Calculated properties

[HSE] m-HfO2, Si–Sr defect pair (Si_Hf–Sr_Hf), charge -1, spin 1/2, about C1 symmetry, nucleus: Sr with 7 O at 2.27 to 2.61 Å, part of the defect, 4.41 Å from the atom with the most spin (remark: this charge is never the stable one; the isotropic part lacks core polarization): a_iso(⁸⁷Sr) = -4.89 MHz, b(⁸⁷Sr) (hyperfine convention A∥ = a + 2b) = -1.29 MHz
[DD-PBE0 on HSE06 geometries] ordered Hf0.5Zr0.5O2 (Pc), F–Sr defect pair (F_O–Sr_Hf), polar orthorhombic phase, Hf and Zr in alternate (001) planes, charge 0, spin 1/2, on the O site with 2 Hf and 1 Zr at a mean 2.11 Å, about C1 symmetry, nucleus: Sr with 1 F at 2.25 Å and 7 O at 2.31 to 3.13 Å, part of the defect, 4.67 Å from the atom with the most spin (remark: this charge is never the stable one; the defect's images may have set the spin's place; the isotropic part lacks core polarization): a_iso(⁸⁷Sr) = -4.11 MHz, b(⁸⁷Sr) (hyperfine convention A∥ = a + 2b) = -2.57 MHz